First-principles data

RPBE predicts that a single Nb adatom at a close-packed step of fcc Co(100) (remark: the adatom is metastable, as it's lower once it enters or rearranges the surface) has an E(step foot) − E(terrace) of -0.440 eV.

r2SCAN molecular dynamics gives one impact of a neutral 50 eV Ar atom on clean Si(100)-p(2×2) with buckled dimers (incident at 55° from the normal, on a line that passes 1.52 Å from Si 0.7 Å below the top and 1.34 Å from Si 1.4 Å below the top, slab at 0 K, depths below the host's highest atom, negative above it) (remark: one trajectory, not a mean) a substrate kinetic energy Ek at 0.8 fs of 0.00 eV, a substrate kinetic energy Ek at 5 fs of 0.00 eV, a substrate kinetic energy Ek at 9.2 fs of 0.00 eV, a substrate kinetic energy Ek at 13.4 fs of 0.00 eV, a substrate kinetic energy Ek at 17.6 fs of 0.01 eV and a substrate kinetic energy Ek at 21.8 fs of 0.01 eV.

r²SCAN predicts that Fe migration by the vacancy mechanism in Ta2AlC [P63/mmc] (on Al's site, paired with a vacancy of Al) (remark: this method missed its lab check) has an activation energy for diffusion with a frozen-in vacancy concentration of 0.95 eV.

RPBE ΔSCF on r2SCAN+rVV10 geometries predicts that a Hf atom (in HfI2; bonded to 2 I, and to 3 Si and 3 Ni of the surface) of reacted HfI4 (split into HfI2 (on Ni and Si), I (on Ni) and I (on Si)) on NiSi(010) (clean surface, Pnma indexing, b = shortest axis) (coverage 0.89 per nm²) (remark: not checked against measurements; the thin slab distorts; the surface is metastable, as it has a lower form; other products may be lower; less sure for a transition metal in a compound) has a XPS chemical shift of Hf 4f7/2 vs. Hf bonded to 4 I in HfI4(g) (adsorbate-free surface work function added) of -3.52 eV.

r2SCAN+rVV10 gives an O atom (in C13H17O4Zr; bonded to 2 O) of the adsorbed product of the step O-Zr(MeCp)2(OMe)* + O3 → O-Zr(MeCp)(OMe)(MeCpO3)* (earlier: Zr(MeCp)2Me(OMe) binds at O-H and loses Me as CH4) on hydroxylated α-cristobalite SiO2(101) (single silanols, 4.9 OH/nm²) (coverage 0.61 per nm²) (remark: the product may have lower forms) a shortest O–O bond length of 1.42 Å, a d_max(O–O) of 1.47 Å and a vertical offset Δz from the highest non-H atom of the pre-adsorption surface of 2.6 Å.

rev-vdW-DF2 predicts that N-terminated ε-TaN(10-11) with Zr in place of one N atom in the top plane (Zr relaxes off the site) has a vertical position of Zr above the clean surface's outermost atoms of 0.96 Å, a distance of Zr from the ideal lattice position of 1.59 Å, a r(Zr–nearest N) of 2.20 Å, a r(Zr–nearest Ta) of 2.75 Å, a Zr Bader charge of 0.65 e and a greatest distance moved by a host atom of 0.17 Å.

optB88-vdW//rev-vdW-DF2 gives the reaction Mo(PF3)3* → Mo(PF3)2* + PF3* on Mo/Si-terminated tetragonal MoSi2(110) (remark: this method puts whole depositions too far uphill; a ligand is bound by another atom than usual) a surface reaction energy ΔE, each adsorbate in its own cell of 0.12 eV.

DD-r2SCAN predicts that a hafnium atom occupying a gallium lattice site in GaP (net spin 0 μB at charge +1 and 1 μB at charge 0) (remark: from an extrapolated curve; such barriers missed their lab check, and real ones can be far lower) has a classical electron-capture energy barrier from the crossing of the configuration-coordinate curves, initial charge +1 of 1.31 eV.

transition-state theory on RPBE//r2SCAN+rVV10 gives the reaction TaCl5 → TaCl4* + Cl* (dissociative adsorption) on TiN(100) clean surface (1.16 nm² cell) (remark: r2SCAN+rVV10 missed its lab check on barriers) a log10 of the rate coefficient in s⁻¹ for crossing the barrier out of the adsorbed state at 100 °C of -1.3, a log10 of the rate coefficient in s⁻¹ for crossing the barrier out of the adsorbed state at 200 °C of 1.7, a log10 of the rate coefficient in s⁻¹ for crossing the barrier out of the adsorbed state at 300 °C of 3.6 and a log10 of the rate coefficient in s⁻¹ for crossing the barrier out of the adsorbed state at 400 °C of 5.0.

LC-ωPBE-D3(BJ)/SMD//B3LYP-D4 predicts that HO2⁻-induced Ti–O scission in Ti(OH)3-OTi(OH)3 (a cluster mimicking TiO2) in aqueous medium via a pathway that preserves the reagent's O–O bond (3 further explicit waters, etchant at 1 mol/L, a path on which the metal first binds the new group) (remark: this method missed its lab check; the change with temperature is unreliable; the metal has fewer neighbors than in many solids, so may react far more easily than its film; the metal may hold too few waters; ωB97M-V's barriers on metals are below measured ones; forms with a further bridge, which can be much lower, were left out) has a log10 of the reaction rate per bond in 1/s from the Eyring equation at 80 °C with 1 M etchant of 7.7.

HSE06 (relaxed in HSE06) predicts that Cl on O's site in amorphous Ga-Zn oxide (Ga:Zn = 5:1) (mean over sites) (remark: a learned potential made the glass; not checked against measurements; the sites that gave a value needn't be typical) has an O-vacancy filling reaction energy vs. ½Cl2 (q_empty = +2, q_filled = +1, EF at CBM, favorable below zero) of -1.69 eV.

ωB97M-V/SMD//B3LYP-D4 predicts that the second transition state in the aqueous cleavage of the Si-O bond of SiF3-OGa(OH)2(H2O) (a cluster model of a silicate of Ga) by OH⁻ (3 further explicit waters, etchant at 1 mol/L, associative path; at this point: H transfer) has a bond order (Wiberg) of the Si–O linkage to the departing fragment of 0.78, an intrinsic atomic orbital partial charge on the central silicon atom of 1.99 e and an IAO charge on the leaving O of -1.03 e.

DD-PBE0 on HSE06 geometries gives the complex formed by a silicon atom occupying a hafnium lattice site and a tantalum atom occupying a hafnium lattice site in ordered Hf0.5Zr0.5O2 [Pc] (polar orthorhombic phase, Hf and Zr in alternate (001) planes, charge 0, spin 1/2, about C1 symmetry, nucleus: Hf with 7 O at 2.03 to 2.29 Å, 3.74 Å from the atom with the most spin) (remark: this charge is never the stable one) a Voronoi atomic spin population ρ of 0.006 electrons.

LAK on r2SCAN geometries predicts that an In atom (with a share of the trapped electrons; neighbours O at 2.14, 2.25, 2.35, 2.54 and 2.54 Å; nearest metal Ga at 2.70 Å; 3.58 Å from the defect) at interstitial H (charge -1; as a hydroxyl; nearest metals Zn at 2.5 Å, Zn at 2.5 Å, Ga at 2.6 Å, Ga at 2.6 Å and Ga at 2.9 Å) in amorphous In-Ga-Zn oxide (In:Ga:Zn = 1:2:1) (remark: such values missed their lab check, which had only other elements; a learned potential made the glass; metals trap two of the electrons, and in HSE06 such forms are almost never as stable as charge +1; includes a lasting rearrangement of the glass) has an indium-115 quadrupolar coupling C_Q of -467 MHz and an asymmetry ηQ of the quadrupole coupling tensor of 0.15.

HSE gives O interstitial near the amorphous HfO2/amorphous In2O3 interface (3.1 Å into the amorphous HfO2 from interface 1, bonded to 3 Hf at charge 0, bonded to 3 Hf at charge -2) (remark: one site in one model; its depth differs with its charge) a M_tot (spin) for charge state -1 of 1 μB, a nearest-neighbour distance of the O atom (O–Hf), q = -1 of 1.985 Å, an atomic charge of O in the intrinsic atomic orbital basis, charge state -1 of -0.75 e and a peak single-atom spin from Hirshfeld population analysis, on O, in the -1 charge state of 0.59 μB.

r2SCAN+rVV10 gives the Ruddlesden-Popper form of Ba4Zr3O10 (stress-free, space group I4/mmm, the ideal Ruddlesden-Popper cell's axes a ≤ b) (remark: this method missed its lab check) a soft-mode dielectric strength normalised to the sum over all polar phonons (E ∥ a) of 0.57 and a fraction of the b-axis ionic permittivity due to the soft mode of 0.57.